Crystal  Theory  Remark  Lowest hopping diffusion barrier [eV]  Activation barrier for atomic exchange between the adatom and the surface layer [eV]
isolated Ru adatom on Cu(100) under 3% biaxial tensile strain  r2SCAN+rVV10  not checked against measurements; the adatom is metastable, as it's lower once it enters or rearranges the surface  0.809  0.481